Calculations on TaHf6 (I4/mmm) with mBEEF (remark: doubtful) yield an electronic density of states near the Fermi level (within about 0.2 eV) of 1.440 states/eV per atom.